MnCo3Ga4 (P4/mmm), (111) surface by r2SCAN → work function 4.56 eV
ScGaSiO5 (P21/c) by r2SCAN → computed band gap 5.18 eV
FeNi2Zn (Fm-3m) by r2SCAN → formation energy -0.13 eV/atom
disodium metasilicate (Cmc21) by SCAN → computed band gap 4.65 eV
La-327-2222 (Cmcm), (100) surface by r2SCAN → surface energy 0.99 J/m2
NaFe4In2SbO12 (R3) by r2SCAN+U → volume 11.1 Å³/atom
KYSe2 (R-3m) by r2SCAN+rVV10 → bulk modulus 42 GPa
CrTh2N4 (I4/mmm), (103) surface by r2SCAN → surface energy 1.45 J/m2